ScAl2N3 [Amm2] by r2SCAN meta-GGA → magnetic moment 0.0 μB per atom
rhombohedral Mg5SiP2 [R-3m, #166] by r²SCAN+rVV10 → magnetic moment 0.0 μB per atom
tetragonal Ag2HgGeTe4 [I-4, #82] by r²SCAN+D4 → magnetic moment 0.0 μB per atom
orthorhombic La5Ga2O2 [Ima2, #46] by r2SCAN meta-GGA (remark: the magnetic order is undecided) → magnetic moment 0.1 μB per atom
BeWO3 [P21/c] by r2SCAN meta-GGA → magnetic moment 0.0 μB per atom
orthorhombic Mo3Ag2Si5 [Cccm, #66] by r2SCAN meta-GGA → magnetic moment 0.0 μB per atom
triclinic Ge2WSe7 [P1, #1] by r²SCAN+rVV10 → magnetic moment 0.0 μB per atom
tetragonal KTl8SbTe6 [I4/m, #87] by r²SCAN+rVV10 → magnetic moment 0.0 μB per atom
orthorhombic Fe5Ir7 [Cmmm, #65] by r2SCAN meta-GGA → magnetic moment 0.2 μB per atom
monoclinic Li11Cr3Ti4O18 [C2/m, #12] by r²SCAN+U → magnetic moment 0.0 μB per atom
orthorhombic WRu4 [Cmcm, #63] by r2SCAN meta-GGA → magnetic moment 0.0 μB per atom
tetragonal Ag2ScRuO5 [I4mm, #107] by r2SCAN meta-GGA → magnetic moment 0.0 μB per atom
orthorhombic Al2ZrS5 [Cmcm, #63] by r²SCAN+rVV10 → magnetic moment 0.0 μB per atom
orthorhombic GeTa2O7 [Ibam, #72] by r²SCAN+rVV10 → magnetic moment 0.0 μB per atom
Sc2MoN4 [R3m] by r2SCAN meta-GGA → magnetic moment 0.0 μB per atom
tetragonal LiInGe2P4 [I-4, #82] by HSE06 hybrid DFT → magnetic moment 0.0 μB per atom